Simulation summary

TaP in P-6m2
functional: PET-OMat-S (machine-learned potential)
C44: 192.6 GPa
Poisson's ratio (Hill): 0.236
polycrystalline longitudinal sound velocity: 5.755 km/s
polycrystalline shear wave velocity: 3.381 km/s
ΘD (elastic): 443.4 K

N5TaTi3Zr in I4mm
functional: MACE-MPA-0 (machine-learned potential)
C44: 89.92 GPa